| formula | space group | case | method | result | measured |
|---|---|---|---|---|---|
| SnMo<sub>2</sub>S<sub>6</sub> | P3m1, #156 | Cl-for-S substitution (site 5 of 6), substitution level 1/24 | r2SCAN+D3(BJ) | lattice constant a 3.320 angstrom; cell parameter along the c axis 18.33 angstrom; average distance from the dopant site to its 3 nearest neighbors 2.522 angstrom; atomic volume change ΔΩ/Ω<sub>0</sub> 0.488 % | - |
| ReO<sub>3</sub> | P6/mmm, #191 | - | r2SCAN meta-GGA | lattice constant a 3.569 angstrom; cell parameter along the c axis 3.722 angstrom; ρ 9.471 g/cm^3; mean NN distance 1.961 angstrom; minimum distance between any two atoms 1.861 angstrom | ReO3 (Pm-3m): density 7.43 g/cm³ |
| Al<sub>3</sub>MgBa<sub>2</sub>Ge<sub>4</sub> | C222, #21 | - | r2SCAN meta-GGA | lattice constant a 6.728 angstrom; cell parameter along the b axis 6.750 angstrom; cell parameter along the c axis 10.29 angstrom | - |
| Nb<sub>3</sub>B<sub>2</sub> | P4/mbm, #127 | - | r2SCAN meta-GGA | lattice constant a 6.207 angstrom; cell parameter along the c axis 3.295 angstrom | a = 6.185, c = 3.281 Å (U3Si2 type) |
| InCoTi<sub>2</sub> | P-1, #2 | Al-for-Co substitution, substitution level 1/6 | r2SCAN meta-GGA | lattice constant a 3.126 angstrom; cell parameter along the b axis 6.490 angstrom; cell parameter along the c axis 6.904 angstrom; average distance from the dopant site to its 9 nearest neighbors 2.651 angstrom; atomic volume change ΔΩ/Ω<sub>0</sub> 1.682 % | - |
| AlFe<sub>8</sub>Nb<sub>2</sub>Ta | P3m1, #156 | - | r2SCAN meta-GGA | lattice constant a 4.843 angstrom; cell parameter along the c axis 7.867 angstrom | - |
| GaIr<sub>2</sub>Ti | I4/mmm, #139 | - | r2SCAN meta-GGA | lattice constant a 4.077 angstrom; cell parameter along the c axis 6.884 angstrom | - |
| SnGe<sub>3</sub> | P-1, #2 | In-for-Sn substitution (next to 2 Ge and 2 Sn), substitution level 1/8 | DFT (PBEsol) | lattice constant a 4.114 angstrom; cell parameter along the b axis 7.238 angstrom; cell parameter along the c axis 14.53 angstrom; average distance from the dopant site to its 4 nearest neighbors 2.686 angstrom; atomic volume change ΔΩ/Ω<sub>0</sub> -0.382 % | - |
| Pb<sub>8</sub>S<sub>5</sub>Se<sub>3</sub> | Pmm2, #25 | - | r2SCAN meta-GGA | lattice constant a 4.273 angstrom; cell parameter along the b axis 6.071 angstrom; cell parameter along the c axis 17.11 angstrom | - |
| Sn<sub>5</sub>Ge<sub>5</sub>Si<sub>2</sub> | Pm, #6 | Sb-for-Ge substitution (next to 2 Ge and 2 Sn), substitution level 1/10 | r2SCAN meta-GGA | lattice constant a 7.431 angstrom; cell parameter along the b axis 4.317 angstrom; cell parameter along the c axis 10.47 angstrom; average distance from the dopant site to its 4 nearest neighbors 2.799 angstrom; atomic volume change ΔΩ/Ω<sub>0</sub> 2.821 % | - |
| zinc-blende CoN | - | - | r2SCAN meta-GGA | lattice constant a 4.220 angstrom; ρ 6.447 g/cm^3; mean NN distance 1.827 angstrom; Co–neighbour distance averaged over the 4 closest atoms 1.827 angstrom | a = 4.297 Å (zincblende) |
| Al<sub>2</sub>GaMg<sub>2</sub> | P2/m, #10 | - | r2SCAN meta-GGA | lattice constant a 4.506 angstrom; cell parameter along the b axis 2.955 angstrom; cell parameter along the c axis 7.222 angstrom; ρ 3.117 g/cm^3; mean NN distance 2.792 angstrom; β (conventional cell) 107.4 ° | - |
| ThLa<sub>2</sub>CaN<sub>4</sub> | I4/mmm, #139 | Ce-for-Th substitution, substitution level 1/4 | r2SCAN meta-GGA | lattice constant a 5.146 angstrom; cell parameter along the c axis 10.66 angstrom; average distance from the dopant site to its 6 nearest neighbors 2.490 angstrom; atomic volume change ΔΩ/Ω<sub>0</sub> -0.694 % | - |
| SrSn2 | P-3m1 | - | r2SCAN meta-GGA | lattice constant a 4.583 angstrom; cell parameter along the c axis 5.460 angstrom | - |
| In5Ga2As7 | Cm | - | r2SCAN meta-GGA | lattice constant a 7.334 angstrom; cell parameter along the b axis 4.234 angstrom; cell parameter along the c axis 24.34 angstrom | - |
| Al<sub>3</sub>CuPt<sub>2</sub> | P-4m2, #115 | - | r2SCAN meta-GGA | lattice constant a 4.155 angstrom; cell parameter along the c axis 11.65 angstrom | - |
| Sn<sub>4</sub>Au<sub>2</sub>Ni | C2/m, #12 | - | r2SCAN meta-GGA | lattice constant a 7.601 angstrom; cell parameter along the b axis 4.365 angstrom; cell parameter along the c axis 9.623 angstrom; ρ 10.01 g/cm^3; mean NN distance 2.675 angstrom; Ni–neighbour distance averaged over the 8 closest atoms 2.688 angstrom | - |
| Sn<sub>3</sub>Ni<sub>3</sub>Au | Cm, #8 | - | r2SCAN meta-GGA | lattice constant a 12.05 angstrom; cell parameter along the b axis 4.026 angstrom; cell parameter along the c axis 5.244 angstrom; ρ 10.03 g/cm^3; mean NN distance 2.570 angstrom; β (conventional cell) 108.4 ° | - |
| ThSi2-type YSi<sub>2</sub> | I4<sub>1</sub>/amd, #141 | Rh-for-Si substitution, substitution level 1/20 | r2SCAN meta-GGA | lattice constant a 4.070 angstrom; cell parameter along the c axis 13.87 angstrom; average distance from the dopant site to its 3 nearest neighbors 2.263 angstrom; atomic volume change ΔΩ/Ω<sub>0</sub> -0.024 % | - |
| NbTiHf<sub>2</sub>Si<sub>8</sub> | C222, #21 | - | r2SCAN meta-GGA | lattice constant a 4.931 angstrom; cell parameter along the b axis 8.451 angstrom; cell parameter along the c axis 8.708 angstrom | - |
| RhRuTi<sub>2</sub> | Fm-3m, #225 | - | r2SCAN meta-GGA | lattice constant a 6.150 angstrom; ρ 8.557 g/cm^3; mean NN distance 2.663 angstrom; minimum distance between any two atoms 2.663 angstrom | - |
| C15 NbCr2 | Fd-3m | Sc substituting for Nb, 1 in 8 | r2SCAN meta-GGA | lattice constant a 6.926 angstrom; average distance from the dopant site to its 16 nearest neighbors 2.906 angstrom; atomic volume change ΔΩ/Ω<sub>0</sub> 0.553 % | - |
| AuCsNH<sub>3</sub> | C2/c, #15 | Hg-for-Au substitution, substitution level 1/8 | DFT (PBEsol) | lattice constant a 7.698 angstrom; cell parameter along the b axis 6.834 angstrom; cell parameter along the c axis 16.31 angstrom; average distance from the dopant site to its 4 nearest neighbors 2.905 angstrom; atomic volume change ΔΩ/Ω<sub>0</sub> 2.098 % | - |
| Pd<sub>2</sub>OCl<sub>2</sub> | I4<sub>1</sub>/amd, #141 | - | r2SCAN meta-GGA | lattice constant a 6.368 angstrom; cell parameter along the c axis 9.878 angstrom | a = 6.313, c = 9.872 Å |
| SnTe<sub>2</sub> | I4/mmm, #139 | Sb-for-Sn substitution, substitution level 1/10 | r2SCAN+rVV10 | lattice constant a 4.380 angstrom; cell parameter along the c axis 19.84 angstrom; average distance from the dopant site to its 5 nearest neighbors 3.025 angstrom; atomic volume change ΔΩ/Ω<sub>0</sub> 0.142 % | - |
| Ni<sub>3</sub>N | P6<sub>3</sub>22, #182 | Al-for-Ni substitution, substitution level 1/18 | r2SCAN meta-GGA | lattice constant a 4.598 angstrom; cell parameter along the c axis 4.248 angstrom; average distance from the dopant site to its 2 nearest neighbors 1.983 angstrom; atomic volume change ΔΩ/Ω<sub>0</sub> 1.295 % | - |
| SnAuCu | I4/mmm, #139 | Pd-for-Cu substitution, substitution level 1/10 | r2SCAN meta-GGA | lattice constant a 4.118 angstrom; cell parameter along the c axis 12.87 angstrom; average distance from the dopant site to its 12 nearest neighbors 2.842 angstrom; atomic volume change ΔΩ/Ω<sub>0</sub> 0.526 % | - |
| TiW<sub>3</sub>Ta<sub>2</sub>C<sub>6</sub> | P4mm, #99 | vanadium-for-Ta substitution (site 2 of 2), substitution level 1/8 | r2SCAN meta-GGA | lattice constant a 3.096 angstrom; cell parameter along the c axis 13.14 angstrom; average distance from the dopant site to its 6 nearest neighbors 2.157 angstrom; atomic volume change ΔΩ/Ω<sub>0</sub> -0.741 % | - |
| Hf<sub>3</sub>N | R-3c, #167 | Ti-for-Hf substitution, substitution level 1/24 | r2SCAN meta-GGA | lattice constant a 5.551 angstrom; cell parameter along the c axis 15.50 angstrom; average distance from the dopant site to its 2 nearest neighbors 2.143 angstrom; atomic volume change ΔΩ/Ω<sub>0</sub> -0.790 % | - |
| Zn<sub>2</sub>Au<sub>4</sub>YMg | R-3m, #166 | Lu-for-Y substitution, substitution level 1/4 | r2SCAN meta-GGA | lattice constant a 4.492 angstrom; cell parameter along the c axis 24.99 angstrom; average distance from the dopant site to its 14 nearest neighbors 3.184 angstrom; atomic volume change ΔΩ/Ω<sub>0</sub> -0.739 % | - |
| SiO<sub>2</sub> | Cc, #9 | Ge-for-Si substitution (site 2 of 2), substitution level 1/16 | DFT (PBEsol) | lattice constant a 5.073 angstrom; cell parameter along the b axis 8.729 angstrom; cell parameter along the c axis 8.378 angstrom; average distance from the dopant site to its 4 nearest neighbors 1.736 angstrom; atomic volume change ΔΩ/Ω<sub>0</sub> 0.535 % | - |
| Pt6Ni5P | Immm | - | r2SCAN meta-GGA | lattice constant a 3.943 angstrom; cell parameter along the b axis 6.991 angstrom; cell parameter along the c axis 11.49 angstrom | - |